Computed values

PBEsol + Boltzmann transport with a constant mean free path gives tetragonal As2LaRu2 (I4/mmm) (r2SCAN structure) (remark: the same calculation in r2SCAN missed its lab check; so anisotropic that a polycrystal's value can lie far from the mean) an apparent carrier concentration from the magnitude of the mean Hall coefficient at 295 K of 10.5 ×10²² cm⁻³ and a Hall-effect mobility at 295 K per nm of carrier mean free path of 0.398 cm²/(V s).
r2SCAN+rVV10 gives EtCOOH adsorbed on bare α-MoO3(010) (coverage 0.77 per nm², intact) an E_slab+ads − E_slab − E_ads,free of -0.56 eV.
PBEsol on rescaled r2SCAN geometries gives an unsupported 0.71-nm-thick nanosheet with (100) faces, made of cubic CoSi2 (Fm-3m) (5 atomic layers, both faces Si-terminated, with 7.1 O atoms/nm² adsorbed in an ordered layer on the top face) (remark: this method missed its lab check on elements' work functions) an average work function of the top and bottom surfaces of 5.07 eV.
transition-state theory on ωB97M-V//r2SCAN+rVV10 predicts that the reaction [C2H3O2]* + MoO2Cl2 → Cl* + [C2H3O2]MoO2Cl* at a full inhibitor layer of acetic acid (bound by AcOH + OH* → C2H3O2* + H2O; 4.5 per nm²), less one molecule per cell, on hydroxylated monoclinic ZrO2(-111), with 4.5 bridging OH per nm² (1.33 nm² cell, gas at 10 Pa) (remark: not checked against measurements; from a constrained structure, not a true saddle; the constraint may raise the top; with estimated vibrations) has a common logarithm of the forward reaction rate coefficient (per second, from the adsorbed state) at 400 °C of -1.8.
scalar-relativistic CCSD(T) gives a pair of neutral Zn and Rh atoms in vacuum (lowest electronic state found, classical scattering by the repulsive part of the potential, by centre-of-mass energy) (remark: not checked against measurements; less sure, as one determinant describes the pair poorly) a diffusion cross-section Q⁽¹⁾ at E = 100 eV of 4.16 Å², a diffusion cross-section Q⁽¹⁾ at E = 300 eV of 2.61 Å² and a diffusion cross-section Q⁽¹⁾ at E = 1000 eV of 1.43 Å².
DFT-r2SCAN gives an O atom (bonded to 1 In, 1 Ga and 1 Zn; to 1 In, 1 Ga and 2 Zn without the defect; 3.21 Å from the defect) at an O vacancy holding two H (charge +2; as one H on metal and a hydroxyl; the missing O was bonded to 3 In and 1 Zn; nearest metals In at 1.8 Å, Zn at 2.0 Å, In at 2.4 Å, In at 2.6 Å and Ga at 3.5 Å) in non-crystalline InGaZnO4 (remark: such values missed their lab check; a learned potential made the glass; includes a lasting rearrangement of the glass; the sign means little, as η is near 1) a ¹⁷O quadrupolar coupling constant C_Q of 4.16 MHz and a quadrupolar asymmetry parameter η_Q of 0.94.
DFT-r2SCAN predicts that a carbon substitutional on gallium in zincblende GaSb (charge +1) has a diagonal element of the isotropic on-site force-constant matrix of C of 8.7 eV/Å².
a mean-field microkinetic model on r2SCAN+rVV10//rev-vdW-DF2 (worse than guessing on published processes) gives thermal atomic layer deposition of Mo on Mo(321) from MoO2Cl2 and N2H4, with MoO2Cl2 dosed first (doses: 10 Pa for 2 s then 100 Pa for 10 s, with 5 s purges) (remark: this model missed its lab check; every site acts as a step edge in the model; saturation is unsure, as dense layers rebuild the surface; no growth of Mo, with solid MoO2 favoured; that may be false, as this functional puts deposition too far uphill) a net Mo GPC at 300 °C of 0.00 atoms/nm² and a net Mo GPC at 400 °C of 0.00 atoms/nm².
DFT-PBEsol gives Mg/Sn co-doped rocksalt AlN with 12.5% Mg and 12.5% Sn on the cation sites (stress-free, one quasi-random Al36Mg6Sn6N48 cell) (remark: the same calculation in r2SCAN+rVV10 missed its lab check) an energy difference from the wurtzite phase, E − E_wurtzite of 217.7 meV per formula unit.
ωB97M(2)//PBE0-D3(BJ) predicts that the gas-phase reaction Sn(OiPr)4 → Sn(OH)(OiPr)3 + propene (remark: not checked against measurements) has a ΔH_rxn at 298 K of 66.1 kJ mol⁻¹.
r2SCAN with semicore states predicts that an O atom (bonded to 3 In and 1 Ga at 2.06 to 2.27 Å) in non-crystalline In–Ga–Zn oxide with [In]:[Ga]:[Zn] = 10:1:1 (defect-free, quenched sample 3) (remark: such values missed their lab check; a learned potential made the glass) has a ¹⁷O quadrupolar coupling constant C_Q of -2.63 MHz.
DFT (LDA) predicts that a parallel bilayer of HfS2 on H-MoTe2 sliding from AbA BcA to AbA CaB stacking (sites lettered from the bottom, anions in capitals, strained to a common lattice) (remark: not checked against measurements; rough, as the gap is nearly or fully closed; the LDA lacks long-range dispersion) has an interlayer binding energy (in AbA BcA stacking) of 15.17 meV/Å².
transition-state theory on rev-vdW-DF2//r2SCAN+rVV10 gives tris(dimethylamino)silane adsorbed on a full inhibitor layer of (dimethylamino)trimethylsilane (bound by SiMe3(NMe2) + H* → SiC3H9* + C2H7N; 2.8 per nm²), less one molecule per cell, on amorphous SiO2 with 4.1 OH per 100 Å² of surface (1.45 nm² cell, gas at 10 Pa) (remark: not checked against measurements; one patch of a glass that a learned potential made; the slab has a lower form; with estimated vibrations) a common logarithm of the fraction of sites occupied by the intact molecule at equilibrium at 250 °C, disregarding reactions of -9.1.
RPBE predicts that the WC(10-14) twin GB (WC prototype) (remark: not checked against measurements; the work of separation may be too high; may not be converged) has an ideal work of separation of 5.26 J/m2.
RPBE on rescaled r2SCAN geometries predicts that a free-standing 2.95 nm thick (110) film of RuAl (Pm-3m) (14 atomic layers, 300 K, current along [001]) (remark: not checked against measurements; functionals differ widely on its moments) has a conductance per unit width in the ballistic limit (Fermi energy shifted by -0.2 eV) of 47.0 G₀/nm, a conductance per unit width in the ballistic limit (Fermi energy shifted by -0.1 eV) of 46.5 G₀/nm, a conductance per unit width in the ballistic limit (Fermi energy shifted by +0.1 eV) of 42.4 G₀/nm and a conductance per unit width in the ballistic limit (Fermi energy shifted by +0.2 eV) of 36.2 G₀/nm.
r2SCAN with semicore states predicts that a Zn atom (bonded to 4 O at 1.90 to 2.04 Å) in amorphous In-Ga-Zn oxide (In:Ga:Zn = 1:3:2) (defect-free, quenched sample 5) (remark: such values missed their lab check; a learned potential made the glass; the sign means little, as η is near 1) has a C_Q(⁶⁷Zn) of -21.3 MHz.